Calculated properties

monoclinic HfO2 (P21/c), La on Hf's site, net spin 3 μB at charge +2 and 2 μB at charge +1
functional: HISS
remark: the same atoms are lower as another defect; such values missed their lab check
vertical emission energy if radiative (electron capture at charge +2): 4.35 eV